Simulation summary

OFR2 predicts that Fe4Co8InGa3 (Pm-3m) (remark: doubtful: it includes the strain energy of another functional's geometry) has a FeCo2Ga–FeCo2In mixing energy (Fm-3m endmembers as reference) of 9.727 meV per atom.